## Sc3Ga3WO12 (space group R3), on the lattice of Sc3In3WO12
HSE results
average nearest-neighbour interatomic distance: 1.931 Å
average of the 6 shortest interatomic distances from the Ga site: 2.197 Å

## Pt2SnS4Se2 (space group P3m1, No. 156), +1.5% biaxial strain in the (0001) plane, other dimensions held
HSE06+D3 results
average nearest-neighbour interatomic distance: 2.481 Å
minimum first-shell coordination distance d_min of Sn: 2.567 Å
longest Sn bond length in the first coordination shell: 2.661 Å

## Mg3Sr2BaO6 (space group C2, No. 5), +4.5% shear strain between [100] and [010]
HSE results
average nearest-neighbour interatomic distance: 2.086 Å
minimum first-shell coordination distance d_min of Sr: 2.483 Å
longest Sr bond length in the first coordination shell: 2.542 Å

## Li2HAsS4 (space group P1), on the lattice of Li2HPS4
HSE results
average nearest-neighbour interatomic distance: 2.003 Å
average of the 4 shortest interatomic distances from the As site: 2.170 Å

## V5Ge3 (space group P6_3/mcm, No. 193), +2% uniaxial strain along [1-100], other dimensions held
r²SCAN results
remark: doubtful
average nearest-neighbour interatomic distance: 2.490 Å
minimum first-shell coordination distance d_min of Ge: 2.490 Å
longest Ge bond length in the first coordination shell: 2.979 Å

## WSr2O4 (space group I4/mmm, No. 139), +3% biaxial strain in the (100) plane, other dimensions held
r²SCAN results
average nearest-neighbour interatomic distance: 2.189 Å
minimum first-shell coordination distance d_min of W: 1.988 Å
longest W bond length in the first coordination shell: 2.142 Å

## InSb4Te7 (space group P-3m1, No. 164), +1.6% biaxial strain in the (0001) plane, other dimensions held
r2SCAN+D3(BJ) results
average nearest-neighbour interatomic distance: 3.053 Å
minimum first-shell coordination distance d_min of Te: 3.018 Å
longest Te bond length in the first coordination shell: 3.195 Å

## PtTi3S4Te4 (space group P2/m, No. 10), on the lattice of Hf3PtS4Te4
r2SCAN+rVV10 results
average nearest-neighbour interatomic distance: 2.565 Å

## BaPb3 (space group R-3m), +1.6% biaxial strain in the (0001) plane, other dimensions held
r²SCAN results
average nearest-neighbour interatomic distance: 3.403 Å
minimum first-shell coordination distance d_min of Pb: 3.199 Å
longest Pb bond length in the first coordination shell: 4.342 Å

## PtIrGeSi (space group Pm), +1.5% biaxial strain in the (010) plane, other dimensions held
r²SCAN results
average nearest-neighbour interatomic distance: 2.448 Å
minimum first-shell coordination distance d_min of Pt: 2.436 Å
longest Pt bond length in the first coordination shell: 3.087 Å

## Ag2SbInTe4 (space group C2, No. 5), on the lattice of Ag2SbGaTe4
HSE results
average nearest-neighbour interatomic distance: 2.782 Å
average of the 4 shortest interatomic distances from the In site: 2.780 Å

## GaHgGd (space group P6_3/mmc, No. 194), +2% uniaxial strain along [1-100], other dimensions held
GGA-PBEsol results
average nearest-neighbour interatomic distance: 2.857 Å
minimum first-shell coordination distance d_min of Ga: 2.680 Å
longest Ga bond length in the first coordination shell: 2.709 Å